Calculated properties

Crystal, Space group, Method, νH, "Speed of sound (longitudinal, polycrystalline) [km/s]", Transverse sound velocity vt of the polycrystalline aggregate [km/s], Debye temperature derived from elastic moduli [K], observed
cubic WRb2Cl6, Fm-3m, GGA-PBE, 0.289, 2.211, 1.204, 129.2, -
cubic TlCl (thallium chloride), Fm-3m, DFT-LDA, 0.364, 2.480, 1.148, 123.6, "TlCl (CsCl type, Pm-3m): longitudinal speed of sound = 2.276 km/s (300 K, Hill average from single-crystal constants, ultrasonic pulse), transverse speed of sound = 1.147 km/s (300 K, Hill average from single-crystal constants, ultrasonic pulse), Debye temperature = 126.8 K (298 K, from elastic constants, Hill average from single-crystal constants); TlCl (Pm-3m): Poisson's ratio = 0.33"